Computed values

According to ωB97M-V//r2SCAN+rVV10, the reaction HfCl4 → HfCl3* + Cl* at a full inhibitor layer of ethanol (bound by EtOH + OH* → C2H5O* + H2O; 5.9 per nm²), less one molecule per cell, on amorphous HfO2 with 6.7 OH/nm² (supercell area of 1.19 nm²) (remark: not checked against measurements; one patch of a glass that a learned potential made) has an energy change of reaction from isolated reactants to adsorbed products of -1.40 eV.
According to r²SCAN, a Zn atom (bonded to 4 O; 3.44 Å from the defect) at interstitial H (charge -1; as H on metal; nearest metals Zn at 1.6 Å, Zn at 1.7 Å, Zn at 3.0 Å, Ga at 3.1 Å and Zn at 3.2 Å) in amorphous InGaZnO4 (remark: such values missed their lab check; a learned potential made the glass; usually not the lowest form at this charge) has a ⁶⁷Zn quadrupole coupling constant (C_Q) of -19.3 MHz and a quadrupole asymmetry parameter η of 0.67.
At the transition-state theory on HSE06-D3(BJ)//r2SCAN+rVV10 level, the reaction O-MoOCl3* + H2O → O-MoOCl2(OH)* + HCl (co-reactant's ligand exchange; following O-H* + MoOCl4 → O-MoOCl3* + HCl; the grafted Mo is bonded to one O of the surface) on α-cristobalite SiO2(101) with 4.9 single silanols per nm² (1.63 nm² cell) (remark: r2SCAN+rVV10 missed its lab check on barriers; the products lie above the transition state) shows a log10 of the rate coefficient in s⁻¹ for crossing the barrier out of the adsorbed state at 300 °C of 7.7 and a log10 of the rate coefficient in s⁻¹ for crossing the barrier out of the adsorbed state at 400 °C of 8.4.
At the HSE06 ΔSCF on r2SCAN+rVV10 geometries level, a C atom (in C11H21O2; bonded to 3 H and C; one of 6 alike) of reacted 2,2,6,6-tetramethyl-3,5-heptanedione (enol) (turned into C11H21O2 (with H from the slab, on Si)) on Si(100)-(2×1), with one H on each dimer atom (coverage 0.42 per nm²) (remark: not checked against measurements; other products may be lower) shows a core-level C 1s binding-energy shift (relative to C bonded to 3 H and C in gaseous Hthd, 1.54 Å from its heavy neighbour) of -0.97 eV.
According to LAK on r2SCAN geometries, an H atom (neighbours Zn at 1.63 Å (which has 3 O), Ga at 1.83 Å (4 O); nearest O at 2.42 and 2.43 Å) at an O vacancy holding one H (charge 0; as H on metal; the missing O was bonded to 2 Ga and 2 Zn; nearest metals Zn at 1.4 Å, Ga at 1.9 Å, Ga at 2.3 Å, Zn at 2.6 Å and Zn at 3.0 Å) in amorphous mixed oxide of indium, gallium and zinc in the atomic proportions 1:1:4 (remark: a learned potential made the glass; this form is never the stable one in HSE06) has a local s spin magnetization inside the PAW sphere of 0.028 electrons.
At the RPBE//rev-vdW-DF2 level, SiO adsorbed on Mo(110) precovered with 16.9 Si per nm² (1.12 nm² cell) (remark: the same calculation in rev-vdW-DF2 missed its lab check on clean surfaces) shows a binding energy to the surface (negative if bound) of -1.44 eV and a coverage-induced change in adsorption energy from the clean surface (positive if weaker) of 1.26 eV.
At the LDA level, Y-substituted polar orthorhombic Hf0.5Zr0.5O2 with Y on 12.5% of cation sites and 3.12% of the O sites vacant to compensate it (biaxially strained (0%) (111) film, one Hf14Zr14Y4O62 special quasi-random supercell, monodomain state, direction 1 the long axis and direction 3 the polar axis, with P measured from fluorite) (remark: not checked against measurements) shows an elastic stiffness constant C44 of 68 GPa, an elastic stiffness constant C55 of 67 GPa and an elastic stiffness constant C66 of 96 GPa.
According to optB88-vdW//rev-vdW-DF2, NH2* + O* → NH* + OH* on Ru(0001) (remark: not checked against measurements) has a reaction energy at infinite separation of the adsorbed species of 0.08 eV.
At the rev-vdW-DF2 level, a parallel bilayer of BN midway between Ab Bc and Ab Ca stacking (atomic planes listed from the bottom, A/B/C for anions and a/b/c for cations) (remark: not checked against measurements; sensitive to the choice of valence shells) shows an energy relative to Ab Bc stacking of 4.18 meV per unit cell and an interlayer gap Δz between the interfacial atomic planes of 3.322 angstrom.
According to RPBE//rev-vdW-DF2, AlH2(N(CH3)3)* decomposition to AlH2* and N(CH3)3* over Rh(111) has an activation energy from the adsorbed reactant of 1.04 eV.
At the TASK level, interstitial hydrogen near the interfaces of a HfO2/SiO2 bilayer dielectric on Si(110) (2.7 Å into the amorphous SiO2 from interface 3, the second interface of SiO2 with HfO2, bonded to 1 O at charge +1, bonded to 2 Hf at charge -1) (remark: one site in one model; shallow levels aren't counted; its depth differs with its charge) shows a most stable defect charge state with the Fermi energy at the top of the silicon valence band of 1 e and a stable charge state with the Fermi level at the conduction band minimum of Si of -1 e.
At the optB88-vdW//r2SCAN+rVV10 level, the reaction C3H9OSi* + H2 → C3H10OSi + H* at a full inhibitor layer of (dimethylamino)trimethylsilane (bound by SiMe3(NMe2) + H* → SiC3H9* + C2H7N; 3.9 per nm²) on amorphous Ta2O5 with 4.7 OH/nm² (supercell area of 1.27 nm²) (remark: r2SCAN+rVV10 missed its lab check on layers' densities and losses; one patch of a glass that a learned potential made; the slab has a lower form) shows an activation barrier relative to the adsorbed state of 1.72 eV, a TS energy relative to separated reactants of 1.62 eV, an energy change of reaction from isolated reactants to adsorbed products of 1.59 eV, a ΔE_r for non-interacting reactants going to non-interacting products of 2.25 eV, a ΔE, separated reactants → separated products, annealed surface of 1.73 eV and an energy required to desorb the gaseous product of 0.66 eV.
According to r²SCAN, a Zn atom (bonded to 4 O; 2.92 Å from the defect) at an O vacancy holding two H (charge +2; as one H on metal and a hydroxyl; the missing O was bonded to 4 Zn; nearest metals Zn at 2.1 Å, Zn at 2.2 Å, Zn at 2.3 Å, Zn at 2.8 Å and Zn at 3.7 Å) in a-GaZnO (Ga:Zn = 1:5) (remark: such values missed their lab check; a learned potential made the glass; the sign means little, as η is near 1) has a ⁶⁷Zn quadrupole coupling constant (C_Q) of -5.4 MHz and a quadrupole asymmetry parameter η of 1.
According to PBEsol, Pca2_1 ZrO2:(Y,Sc) with 3.12% Y and 3.12% Sc on the cation sublattice and 1.56% charge-compensating V_O on the O sublattice (zero external stress, random alloy modelled by one Zr30YScO63 SQS) (remark: not checked against measurements) has a VRH bulk modulus of 204 GPa and a Hill-averaged shear modulus of 96 GPa.
According to RPBE//rev-vdW-DF2, SiI3N(C(CH3)(NCH(CH3)2))(CH(CH3)2)* → iPr-amd* + SiI3* on the Ni/Si-terminated NiSi(111) surface (iPr-amd: N,N'-diisopropylacetamidinate) (remark: not checked against measurements; a lower, chelated state may have been missed) has a reaction energy at infinite separation of the adsorbed species of -1.80 eV.